DFT results

formula  symmetry  method  remark  net spin moment [μ_B/atom]
Al₂Ti₃Se₈Br₂  R-3m, No. 166  r2SCAN+rVV10  -  0.00
SmRh2Ge2  P4/nmm  DFT-r2SCAN  4f moments left out  0.00
KNdCuWO₆  P2₁, No. 4  DFT-HSE06  4f moments left out  0.00
Co₂MnSc₆O₁₂  I4₁/amd, No. 141  r2SCAN+U+rVV10  the magnetic order is undecided  0.05
La2YThN4  P2/c  DFT-r2SCAN  -  0.00
Y3Cu5  P-62m  DFT-r2SCAN  -  0.00
Ta₈InTe  Cmcm, No. 63  r2SCAN+rVV10  -  0.00
Ag2MgO4  I41/a  DFT-r2SCAN  -  0.00